Simulation summary

crystal & space group & theory & refractive index extrapolated to infinite wavelength & optical permittivity ε_opt & refractive index at 589 nm & optical birefringence (λ → ∞) & birefringence at 589 nm & E_onset (direct absorption, α = 1/μm) [eV] \\
\hline
NaNpW2O8 & I-4 & r2SCAN shifted to the HSE06 gap & 2.11 & 4.46 & 2.26 & 0.070 & 0.120 & 2.49 \\